DFT results

With SevenNet-0 (machine-learned potential), we obtain for Ag$_4$YLa$_5$ (P4/mmm) (remark: without LO-TO splitting) an ω$_{max}$(Γ) of 103 cm-1. With rVV10, we obtain for InSb3S6 (Cmc21) (remark: without LO-TO splitting) an ω$_{max}$(Γ) of 321 cm-1.